Formula, System, Functional, Remark, Result
Si(001)-2x1:Cl, "reaction P(SiH3)3(g) + Cl* → P(SiH3)2* + SiH3Cl(g) (exchange with a surface group; the two bonds swap partners) at a surface Ge atom next to Si, surface cell area 2.36 nm²", HSE06-D3(BJ)//r2SCAN+rVV10, not checked against measurements, "precursor-state adsorption energy before reaction (negative = bound) -0.44 eV; reaction energy from separated reactants to separated products -0.43 eV; reaction energy to the adsorbed product state, referenced to the separated reactants, before desorption -0.23 eV"
α-cristobalite SiO2(101) with 4.9 single Si-OH groups per nm², "reaction O-TaCl4* + BH3 → O-TaHCl3* + BH2Cl (ligand swap with a co-reactant; following O-H* + TaCl5 → O-TaCl4* + HCl; the grafted Ta is bonded to one O and one OH of the surface), surface cell area 1.63 nm²", rev-vdW-DF2//r2SCAN+rVV10, not checked against measurements, "precursor-state adsorption energy before reaction (negative = bound) -0.84 eV; reaction energy from separated reactants to separated products 0.48 eV; E_rxn at the most stable site found (separated products vs. separated reactants) 0.29 eV; reaction energy to the adsorbed product state, referenced to the separated reactants, before desorption -0.12 eV; energy cost of desorbing the gaseous product from the surface 0.60 eV"
"Si(111), with one H on each top Si atom", "etch step (*Si)3SiH + CF3(g) → (*Si)3Si• + CHF3(g) (CF3• taking H), 1.15 nm² cell", HSE06-D3(BJ)//r2SCAN+rVV10, not checked against measurements, adsorption energy of the pre-reaction complex (negative if exothermic) -0.15 eV; reaction energy from separated reactants to separated products -1.25 eV; E(adsorbed products) − E(separated reactants) -1.41 eV; energy required to desorb the volatile reaction product 0.15 eV
otherwise H-covered 4H-SiC(000-1), "reaction SiCl4(g) → SiCl3* + Cl* (dissociative adsorption) at two neighbouring top atoms (bare C and bare C), 0.98 nm² cell", HSE06-D3(BJ)//r2SCAN+rVV10, not checked against measurements, precursor-state adsorption energy before reaction (negative = bound) -0.58 eV; E(product) − E(separated reactants) -3.07 eV
amorphous HfO2 with 6.7 F per nm², "ligand transfer F* + SiCl4 → Cl* + SiFCl3, which hands Cl to a top Hf atom (originally bonded to 5 F and 1 O), 1.19 nm² cell", rev-vdW-DF2//r2SCAN+rVV10, "not checked against measurements; one patch of a glass that a learned potential made; the surface is metastable, as it has a lower form", "adsorption energy of the unreacted molecule (negative = exothermic) -0.49 eV; reaction energy from the separated reactants to the separated products -0.22 eV; reaction energy to the adsorbed products, referenced to the separated reactants, excluding desorption -0.38 eV; desorption energy of the gaseous reaction product 0.16 eV"
β-Si3N4(0001) substrate with reactive-site densities of 6.0 NH2/nm² and 6.0 NH/nm², "reaction N-H* + BCl3 → N-BCl2* + HCl (first ligand exchange), surface cell area 1.50 nm²", HSE06-D3(BJ)//r2SCAN+rVV10, not checked against measurements, "precursor-state adsorption energy before reaction (negative = bound) -1.82 eV; reaction energy from separated reactants to separated products -0.88 eV; reaction energy to the adsorbed product state, referenced to the separated reactants, before desorption -1.09 eV; energy cost of desorbing the gaseous product from the surface 0.21 eV"